r²SCAN predicts that Zr3RhO in Cmcm, #63 has a phonon mean free path at 50% cumulative lattice thermal conductivity at 300 K (BTE, r2SCAN) of 28.2 nm and a four-phonon contribution to the total scattering rate of heat-carrying phonons at 300 K (BTE, r2SCAN) of 5.2 %. r²SCAN predicts that Sc3BO6 in Cmc21, #36 has a phonon mean free path at 50% cumulative lattice thermal conductivity at 300 K (BTE, r2SCAN) of 25.8 nm, a direction-averaged phonon thermal conductivity of the isotopically pure crystal at 300 K from the Boltzmann transport equation with r2SCAN of 5.93 W/(m·K) and a four-phonon contribution to the total scattering rate of heat-carrying phonons at 300 K (BTE, r2SCAN) of 6.2 %.